Formula	Theory	Remark	Result
a single Mo adatom on one layer of pseudomorphic Pt on Ru(0001)	transition-state theory on r2SCAN+rVV10	not checked against measurements; the added element's arrangement is assumed; only a scale, as the barrier is under 3 kT	rate per path of hopping in the easiest direction (250 °C) 1.2e+11 s⁻¹; rate per path of hopping in the easiest direction (400 °C) 2.2e+11 s⁻¹
a single Mo adatom on two layers of pseudomorphic Mo on Ta(110)	transition-state theory on RPBE with r2SCAN+rVV10's prefactor	not checked against measurements; the added element's arrangement is assumed	rate per path of hopping in the easiest direction (25 °C) 240 s⁻¹; rate per path of hopping in the easiest direction (100 °C) 22000 s⁻¹; rate per path of hopping in the easiest direction (250 °C) 3.8e+06 s⁻¹; rate per path of hopping in the easiest direction (400 °C) 6.7e+07 s⁻¹